[r2SCAN+U] spinel Cu2GeO4: computed smallest direct gap = 2.36 eV, computed band gap including spin-orbit coupling = 2.35 eV
[r2SCAN] Cr2Cu2MnSr3W [P-3m1]: volumetric mass density = 5.11 g/cm3, formation energy ΔE_cp relative to the most competing phases = 58 meV per atom, energy of cohesion = 3.47 eV/atom, density of states at the Fermi level = 0.53 per eV per atom
[r2SCAN+U] O12W5 [P2_13]: shear modulus = 25 GPa, Young's modulus E = 67 GPa
[r2SCAN] FeGe4La2 [Amm2]: bulk modulus B_0 = 75 GPa